First-principles data

1. wurtzite ZnO [P63mc, #186], (Al_Zn + V_Zn) complex, lowest-energy structure taken separately for each charge: hybrid DFT (HSE06) (remark: not checked against measurements) relaxation volume of the defect with charge 0 -0.9 Å³, rate of change of formation energy with (001) in-plane biaxial tensile strain at charge 0 -6 meV/%, rate of change of the formation energy with uniaxial-stress tensile strain along [100], q = 0, lowest value over orientations -15 meV/%, strain derivative of the defect formation energy for uniaxial stress along [100] (tensile strain positive), charge state 0, maximum over defect orientations 11 meV/%
2. Ta substituting for Co at the Σ11 (113)[1-10] symmetric tilt grain boundary in fluorite CoSi2, one solute atom per 0.94 nm²: DFT (PBEsol) (remark: not checked against measurements; the fracture surfaces are metastable) ΔW_sep per solute atom (Rice-Wang), as-cleaved solute site, negative for embrittlement 0.60 eV
3. borosilicate glass with an atomic ratio B:Si = 4:15 (modeled as Si30B8O72), reaction Si-O + H2O → Si-OH + H-O of one molecule with one Si-O bond, at one 1.63 Å bond picked for a low transition state and for a low product, with the attacked Si bonded to 4 O, and the leaving O to 1 B and 1 Si at an angle of 137° to the bond: transition-state theory on r²SCAN+rVV10 (remark: not checked against measurements; the glass is a bond-switching model; may be several orders of magnitude too high; no tunnelling or back reaction) base-10 logarithm of the unimolecular rate constant in s⁻¹ for reaction of the pre-reactive complex at 25 °C 3.4, log10(r/s⁻¹) for the per-bond rate r at 25 °C and an equilibrium gas pressure of 1 bar -1.1
4. second intermediate in Si–Ge bond cleavage of SiH2(OH)-Ge(SiH3)3 (SiGe cluster model) by HF in water, 3 further explicit waters, etchant at 1 mol/L, associative path; at this point: with the bond broken and a new group on the center: B3LYP-D4/C-PCM Si–Ge(leaving group) distance 4.102 Å, Si–F bond distance (new bond) 1.635 Å, ∠(new ligand–central atom–leaving group) 91 degrees
5. TiO2 (rutile, P4₂/mnm, clean (110) surface), etch step CH3F(g) → CH3 (on 1 O) + F (on 1 Ti) (CH3F breaking its C-F bond), 1.15 nm² surface cell: HSE06-D3(BJ)//r²SCAN+rVV10 (remark: not checked against measurements; sensitive to the slab's thickness) energy barrier from the adsorbed state 1.98 eV, transition-state energy vs. reactants at infinite separation 1.31 eV, reverse activation energy 3.11 eV
6. B-substituted wurtzite Al0.75Sc0.25N (4.17% cation-site substitution), no applied stress, one SQS realization with cell contents Al34Sc12B2N48: DFT (r2SCAN) (remark: the same calculation in r2SCAN+rVV10 missed its lab check) ordinary component of the high-frequency dielectric tensor, E ⊥ c 4.84, ε∞ parallel to c 5.07
7. cyclo[CCH2CH2CHCHCH2CH2CH]* + O* → cyclo[CCH2CH2CHCHCHCH2CH]* + OH* on Rh(211): optB88-vdW//rev-vdW-DF2 (remark: not checked against measurements) ΔrE for separately adsorbed species -0.43 eV
8. Ag [Fm-3m, #225], densely packed step exposing a triangular microfacet (step B) on the (111) facet, stepped (775) face without reconstruction, monolayer steps, 15.7 Å terrace width, 11-coordinate Ag atom counting bonds up to 3.44 Å: DFT (PBEsol) atomic shift from the bulk-truncated position perpendicular to the vicinal plane (positive toward the vacuum) 0.05 Å, mean bond-length relaxation (d − d_bulk)/d_bulk 0.1 %, mean energy of the filled d states (EF set to zero) -4.30 eV
9. H-terminated Co(0001) with one H atom in every fcc hollow, reaction SiMe3(NMe2) → C5H14NSi* + H* (by C-H scission; SiMe3(NMe2) = (dimethylamino)trimethylsilane), A = 0.84 nm², P = 10 Pa: transition-state theory on optB88-vdW//r²SCAN+rVV10 (remark: r2SCAN+rVV10 missed its lab check on sticking probabilities; another reaction may be faster) Arrhenius activation energy for reaction from the adsorbed state (250 °C) 1.90 eV, decadic logarithm of the rate coefficient in s⁻¹ for reaction out of the adsorbed state at 250 °C -5.6, log10 γ (γ = reaction probability per collision) at 250 °C -15.9
10. the reaction CH2C* → CHC* + H* on Ru(10-11): r²SCAN+rVV10//rev-vdW-DF2 (remark: not checked against measurements) ΔrE for separately adsorbed species -0.41 eV
11. CuAl2 [I4/mcm, #140], isolated [100] nanowire with a diameter of 0.6 nm, made, periodic Al8Cu4 cell of 12 atoms, current parallel to the wire, at 300 K: PBEsol on rescaled r²SCAN geometries (remark: not checked against measurements; partly reconstructed from the ideal cut) ballistic conductance at E − EF = -0.2 eV 3.11 G₀, ballistic conductance at E − EF = -0.1 eV 3.36 G₀, ballistic conductance at E − EF = +0.1 eV 3.09 G₀, ballistic conductance at E − EF = +0.2 eV 3.89 G₀
12. alpha-quartz SiO2 [P3221], Mg on Si's site next to S on O's site, charge +2, atom: O with 1 S at 1.60 Å and 1 Si at 1.72 Å, 1.5 Å from the defect: r²SCAN ΔSCF (remark: such values missed their lab check) O 1s XPS chemical shift relative to the defect-free host 2.75 eV, O 1s BE shift due to initial-state effects, relative to the perfect lattice 3.50 eV, final-state term of the O 1s CLS (referenced to the defect-free bulk) -0.75 eV
13. hydroxylated (-111) surface of monoclinic HfO2 with 2.3 terminal and 2.3 bridging OH groups per nm², N atom (in C4H13HfN2; bonded to 2 C and Hf) of the adsorbed product of the step O-Hf(NMe2)3* → O-HfH(NMe2)2* + MeN=CH2 (earlier: Hf(NMe2)4 binds at O-H and loses NMe2 as HNMe2), surface coverage 0.76 nm⁻²: r²SCAN+rVV10 (remark: the product may have lower forms) N–C bond length 1.45 Å, N–Hf bond length 2.05 Å, height above the topmost non-hydrogen atom of the adsorbate-free surface 2.7 Å
14. amorphous In-Ga-Zn oxide (In:Ga:Zn = 3:2:1), In atom (neighbours O at 2.03, 2.06, 2.14 and 2.17 Å; nearest metal In at 3.16 Å; 2.7 Å from the defect) at an O vacancy (charge +1; the missing O was bonded to 2 In, 1 Ga and 1 Zn; nearest metals Ga at 2.0 Å, Zn at 2.5 Å, In at 2.7 Å, In at 3.1 Å and In at 3.6 Å): HSE06 on r²SCAN geometries (remark: not checked against measurements; a learned potential made the glass; it may ionize in a larger cell; this method's Ga and In couplings were 30 to 70% too small in two measured radicals; the isotropic part lacks core polarization; this form is never the stable one in HSE06) Fermi contact term for ¹¹⁵In 141 MHz, smallest-magnitude principal value of the ¹¹⁵In hyperfine tensor 136 MHz, principal value of A(¹¹⁵In) with the second-largest magnitude 136 MHz, principal value of A(¹¹⁵In) with the largest magnitude 151 MHz
15. the gas-phase dissociative electron attachment e⁻ + C4F10 → n-C4F9 + F⁻, parent molecule: decafluorobutane: PBE0-D3(BJ)//ωB97X-D3(BJ) (remark: not checked against measurements) reaction threshold energy from thermochemistry at 0 K 1.88 eV
16. Ir [Fm-3m, #225], Fe solute substituting for Ir at the 60° dislocation with Burgers vector 1/2⟨110⟩, b = 1/2⟨110⟩, ξ ∥ ⟨110⟩, (111) glide plane, defect repeated periodically every 8.1 Å along the line: DFT (PBEsol) dNN(Fe) at the dislocation core 2.53 Å, Löwdin Q(Fe), core site 0.44 e, Hirshfeld μ(Fe), core site 2.25 μ_B, lowest-energy site to core center distance 6.2 Å, Voronoi excess volume of its most favourable core site before segregation -1.8 %